Ba$_{2}$Au$_{6}$ZnGa in R-3m, No. 166 / DFT-r2SCAN / a-axis lattice constant 6.895 Å / c lattice constant 17.77 Å
W2SSe3 in Pmm2, Sb substituting for Se (site 1 of 3), 1 in 12 / r2SCAN+D3(BJ) / a-axis lattice constant 3.268 Å / b-axis lattice constant 13.12 Å / c lattice constant 5.652 Å / mean distance between the dopant and its 3 nearest neighbours 2.759 Å / per-atom volume change ΔV/V$_{0}$ 1.472 %
SrPb$_{2}$SnTe$_{4}$ in P4/mmm, No. 123 / DFT-r2SCAN / a-axis lattice constant 4.620 Å / c lattice constant 13.17 Å
SrMg$_{2}$InSn in I4mm, No. 107, Na$_{Sr}$ center, 1 in 9 / DFT-r2SCAN / a-axis lattice constant 4.700 Å / c lattice constant 12.63 Å / mean distance between the dopant and its 16 nearest neighbours 3.766 Å / per-atom volume change ΔV/V$_{0}$ -0.237 %